Calculated properties

r2SCAN with HSE06's shift run on B0.52H0.33Si0.15 glass (1.622 g/cm3) (remark: a learned potential made the glass; this method failed a lab check: refractive index) finished: refractive index n at λ = 633 nm = 2.758
r2SCAN with HSE06's shift run on amorphous Ti56Ta34Te10 oxide (remark: a learned potential made the glass) finished: computed Tauc gap = 3.94 eV, refractive index n at λ = 633 nm = 2.268
r2SCAN+rVV10 run on Sn0.38In0.37Ge0.19Al0.06O1.785 glass (remark: a learned potential made the glass) finished: mass density = 6.149 g cm⁻³, elastic modulus = 112 GPa, average coordination number of the cations = 5.49, mean bond length ⟨d⟩ = 2.046 Å, E_form = -1.83 eV/atom
r2SCAN with HSE06's shift run on In0.69Hf0.21W0.1O1.755 glass (remark: a learned potential made the glass) finished: computed Tauc gap = 3.39 eV, refractive index n at λ = 633 nm = 2.091
r2SCAN with HSE06's shift run on Hf0.58Ti0.36Si0.06O2 glass (remark: a learned potential made the glass) finished: computed Tauc gap = 4.29 eV, refractive index n at λ = 633 nm = 2.186
DFT-r2SCAN run on Si0.36H0.35C0.29 glass (2.078 g/cm3) (remark: a learned potential made the glass) finished: dielectric constant κ (static) = 7.26
DFT-r2SCAN run on glassy B25Co47Fe28 (remark: a learned potential made the glass) finished: mass density = 7.820 g cm⁻³, mean coordination number = 12.2, mean bond length ⟨d⟩ = 2.406 Å, E_form = -0.00883 eV/atom
r2SCAN+rVV10 run on Si0.8Zr0.15Mg0.05O1.95 glass (remark: a learned potential made the glass) finished: mass density = 2.660 g cm⁻³, elastic modulus = 76.2 GPa, average coordination number of the cations = 4.25, mean bond length ⟨d⟩ = 1.726 Å, E_form = -3.04 eV/atom
DFT-r2SCAN run on Sn0.61Ga0.3In0.09O1.805 glass (remark: a learned potential made the glass) finished: dielectric constant κ (static) = 13.7
DFT-r2SCAN run on Al0.78Hf0.14La0.08O1.57 glass (remark: a learned potential made the glass) finished: dielectric constant κ (static) = 11.2
r2SCAN with HSE06's shift run on As5Se79Si6Te10 glass (remark: a learned potential made the glass; this method failed a lab check: Tauc gap, between like materials) finished: computed Tauc gap = 1.28 eV
DFT-r2SCAN run on Si0.79Li0.21O1.685 glass (remark: a learned potential made the glass) finished: dielectric constant κ (static) = 4.80
r2SCAN with HSE06's shift run on Hf0.79Al0.12Sr0.09O1.85 glass (remark: a learned potential made the glass) finished: computed Tauc gap = 5.55 eV, refractive index n at λ = 633 nm = 2.019
r2SCAN+rVV10 run on amorphous Al48Zr31La21 oxide (remark: a learned potential made the glass) finished: mass density = 4.728 g cm⁻³, elastic modulus = 116 GPa, average coordination number of the cations = 5.61, mean bond length ⟨d⟩ = 2.101 Å, E_form = -3.49 eV/atom
DFT-r2SCAN run on glassy B7Ni60Ti33 (remark: a learned potential made the glass) finished: mass density = 7.141 g cm⁻³, mean coordination number = 12.1, mean bond length ⟨d⟩ = 2.565 Å, E_form = -0.318 eV/atom
DFT-r2SCAN run on Zr0.42Al0.23Hf0.18Si0.17O1.885 glass (remark: a learned potential made the glass) finished: dielectric constant κ (static) = 15.4